WSi$_4$C$_5$ (space group R3m), vanadium on the W site, 1 in 4 by PET-MAD-S 1.6 (machine-learned potential) → substitution energy -1.05 eV